{"compound": "Cu", "space_group": "Fm-3m", "system": "pair of substitutional Ti and P atoms on the Cu sublattice, 108-site supercell, pair separation 4.45 Å, lattice-site separation 4.37 Å, 2 common host neighbors", "method": "RPBE on rescaled r2SCAN geometries", "remark": "the same calculation in r2SCAN missed its lab check on indium's pairs in Cu and Ag", "E_bind (> 0 attractive, < 0 repulsive) [eV]": 0.039}